compound	space group	functional	result
triclinic Li₄H₁₆AsP₃C₄O₁₂	No. 1	HSE06+D3	mass density 1.909 g/cm3; mean nearest-neighbour distance 1.287 angstrom; lattice parameter a 4.566 angstrom; b lattice parameter 9.299 angstrom; c-axis length 9.318 angstrom; mean interatomic distance between phosphorus and its 4 nearest neighbouring atoms 1.595 angstrom
tetragonal Rb₂TiBr₂Cl₄	No. 139	DFT-HSE06	mass density 3.121 g/cm3; mean nearest-neighbour distance 2.667 angstrom; lattice parameter a 7.299 angstrom; c-axis length 10.39 angstrom; avg. NN distance (Br) 2.524 angstrom; avg. NN distance (Cl) 2.331 angstrom
orthorhombic Zr₅Ti₃Au₂Ag₂	No. 44	DFT-r2SCAN	mass density 8.492 g/cm3; mean nearest-neighbour distance 2.930 angstrom; lattice parameter a 4.478 angstrom; b lattice parameter 4.478 angstrom; c-axis length 23.59 angstrom; mean interatomic distance between zirconium and its 12 nearest neighbouring atoms 3.056 angstrom
orthorhombic Sn₂Ge₈Se₃S₃Te₄	No. 38	DFT-r2SCAN	mass density 5.476 g/cm3; mean nearest-neighbour distance 2.632 angstrom; lattice parameter a 5.815 angstrom; b lattice parameter 5.815 angstrom; c-axis length 29.81 angstrom; avg. NN distance (Se) 2.557 angstrom
Ba6Se5	C2/m	DFT-r2SCAN	mass density 4.607 g/cm3; mean nearest-neighbour distance 3.305 angstrom; lattice parameter a 8.134 angstrom; b lattice parameter 14.08 angstrom; c-axis length 8.135 angstrom; ∠(a, c) of the conventional cell 109.5 °
orthorhombic La₃CeCo₂Ni₂N₂	No. 69	DFT-PBEsol	mass density 7.573 g/cm3; mean nearest-neighbour distance 2.327 angstrom; lattice parameter a 7.039 angstrom; b lattice parameter 9.995 angstrom; c-axis length 10.22 angstrom; mean interatomic distance between lanthanum and its 2 nearest neighbouring atoms 2.559 angstrom
monoclinic Cu₂HfSeS₂	No. 11	DFT-r2SCAN	mass density 6.152 g/cm3; mean nearest-neighbour distance 2.334 angstrom; lattice parameter a 6.387 angstrom; b lattice parameter 3.730 angstrom; c-axis length 10.19 angstrom; ∠(a, c) of the conventional cell 94.07 °
tetragonal Ti₂Pt₁₂ZnGa	No. 139	DFT-r2SCAN	mass density 17.82 g/cm3; mean nearest-neighbour distance 2.749 angstrom; lattice parameter a 5.543 angstrom; c-axis length 15.60 angstrom; mean interatomic distance between gallium and its 12 nearest neighbouring atoms 2.780 angstrom; mean interatomic distance between zinc and its 12 nearest neighbouring atoms 2.780 angstrom